Simulation summary

- trigonal ScGa3Al2As6 in P3m1, trigonal: PET-MAD-S 1.6+D3(BJ) (machine-learned potential) ΔHf -0.56 eV atom⁻¹